Formula	Symmetry	Functional	Result	measured
rhombohedral Ag3AuS2	R-3m, No. 166	r²SCAN+rVV10	mass per unit volume 6.50 g/cc; formation energy ΔEcp relative to the most competing phases 93 meV per atom; cohesive energy (E_coh) 3.27 eV per atom	Ag3AuS2 (uytenbogaardtite, R-3c): density = 8.45 g/cm³ (calculated from cell, X-ray)
rhombohedral Li4MgNi3O8	R-3m, No. 166	r2SCAN meta-GGA	mass per unit volume 4.45 g/cc; formation energy ΔEcp relative to the most competing phases 19 meV per atom; cohesive energy (E_coh) 4.55 eV per atom; D(EF) 0.20 per eV per atom	-